* Al1 Rh1 [No. 221], freestanding (110) thin film (t = 0.63 nm), 3 atomic layers, with 8 N atoms/nm² adsorbed in an ordered layer on the top face, 300 K, current along [001]: PBEsol on rescaled r2SCAN geometries (remark: not checked against measurements; functionals differ widely on its moments) ballistic conductance per width (Fermi level shifted by -0.2 eV) 7.72 G₀/nm, ballistic conductance per width (Fermi level shifted by -0.1 eV) 7.00 G₀/nm, ballistic conductance per width (Fermi level shifted by +0.1 eV) 7.00 G₀/nm, ballistic conductance per width (Fermi level shifted by +0.2 eV) 5.88 G₀/nm
* Ru1 Si1 [No. 221], freestanding (111) thin film (t = 1.77 nm), 21 atomic layers, both faces Si-terminated, 300 K, current along [1-21]: PBEsol on rescaled r2SCAN geometries (remark: not checked against measurements) ballistic conductance per width (Fermi level shifted by -0.2 eV) 12.0 G₀/nm, ballistic conductance per width (Fermi level shifted by -0.1 eV) 11.1 G₀/nm, ballistic conductance per width (Fermi level shifted by +0.1 eV) 10.1 G₀/nm, ballistic conductance per width (Fermi level shifted by +0.2 eV) 8.63 G₀/nm
* IrAl [Pm-3m], free-standing 4.02 nm thick (110) film, 19 atomic layers, 300 K, current along [1-10]: r2SCAN (remark: not checked against measurements) ballistic conductance per width (Fermi level shifted by -0.2 eV) 13.0 G₀/nm, ballistic conductance per width (Fermi level shifted by -0.1 eV) 13.6 G₀/nm, ballistic conductance per width (Fermi level shifted by +0.1 eV) 14.0 G₀/nm, ballistic conductance per width (Fermi level shifted by +0.2 eV) 15.7 G₀/nm
* Ni1 Si1 [No. 62], freestanding (100) thin film (t = 1.79 nm), 28 atomic layers, both faces Si-terminated and cut 0.87 Å above the next Ni layer, 300 K, current along [010]: r2SCAN (remark: not checked against measurements) ballistic conductance per width 12.7 G₀/nm, ballistic conductance per cross-sectional area 0.548 ×10¹⁵ S/m², ratio to the bulk's ballistic conductance per area 0.967, ratio to the bulk's conductivity (at the same constant relaxation time) 0.582
* NiAl [Pm-3m], free-standing 1.29 nm thick (100) film, 9 atomic layers, both faces Al-terminated, with 6.1 N atoms/nm² adsorbed in an ordered layer on the top face, 300 K, current along [011]: RPBE on rescaled r2SCAN geometries (remark: not checked against measurements) ballistic conductance per width 14.2 G₀/nm, ballistic conductance per cross-sectional area 0.838 ×10¹⁵ S/m², ratio to the bulk's ballistic conductance per area 0.841, ratio to the bulk's conductivity (at the same constant relaxation time) 0.706, ratio to the clean film's ballistic conductance (along the same crystal direction) 0.870
* Rh [No. 225], freestanding (100) thin film (t = 0.19 nm), 1 atomic layer, 300 K, current along [001]: r2SCAN (remark: not checked against measurements; magnetic here, unlike the bulk, perhaps spuriously) ballistic conductance per width (Fermi level shifted by -0.2 eV) 7.25 G₀/nm, ballistic conductance per width (Fermi level shifted by -0.1 eV) 7.28 G₀/nm, ballistic conductance per width (Fermi level shifted by +0.1 eV) 6.95 G₀/nm, ballistic conductance per width (Fermi level shifted by +0.2 eV) 6.81 G₀/nm
* Ir [No. 225], freestanding (100) thin film (t = 0.19 nm), 1 atomic layer, 300 K, current along [001]: r2SCAN (remark: not checked against measurements; the relaxation wasn't fully converged; magnetic here, unlike the bulk, perhaps spuriously; functionals differ widely on its moments) ballistic conductance per width (Fermi level shifted by -0.2 eV) 7.65 G₀/nm, ballistic conductance per width (Fermi level shifted by -0.1 eV) 7.61 G₀/nm, ballistic conductance per width (Fermi level shifted by +0.1 eV) 7.25 G₀/nm, ballistic conductance per width (Fermi level shifted by +0.2 eV) 6.99 G₀/nm
* RuAl [Pm-3m], free-standing 0.75 nm thick (100) film, 5 atomic layers, both faces Al-terminated, with 5.6 N atoms/nm² adsorbed in an ordered layer on the top face, 300 K, current along [011]: PBEsol on rescaled r2SCAN geometries (remark: not checked against measurements) ballistic conductance per width (Fermi level shifted by -0.2 eV) 8.52 G₀/nm, ballistic conductance per width (Fermi level shifted by -0.1 eV) 7.69 G₀/nm, ballistic conductance per width (Fermi level shifted by +0.1 eV) 6.35 G₀/nm, ballistic conductance per width (Fermi level shifted by +0.2 eV) 5.39 G₀/nm